Computed values

Task: estimate the r2SCAN ΔSCF on r2SCAN+rVV10 geometries result for an N atom (in C8H23N4Zr; bonded to 2 C and Zr, and to W of the surface; one of 2 alike) of reacted Zr(NMe2)4 (split into C8H23N4Zr (on W) and H (on W)) on pristine tungsten (110) substrate (surface coverage 0.88 nm⁻²) (remark: its lab check passed, but had no case like this; other products may be lower).
Answer: N 1s BE (vs. E_F, one-point calibration to experiment) 398.64 eV

Q: What does r2SCAN with HSE06 band edges give for the copper interstitial in rutile (titanium dioxide) (optimal growth conditions for doping, Cu at 0 eV on a chemical-potential scale where the pure element is 0) (remark: a lower state may be missing; not checked against measurements)?
A: The charge-state +3 formation energy (E_F at the VB maximum) is -3.91 eV, the charge-state +2 formation energy (E_F at the VB maximum) is -2.81 eV, the charge-state +1 formation energy (E_F at the VB maximum) is -0.62 eV and the defect formation energy E^f for a mid-gap Fermi level is 0.57 eV.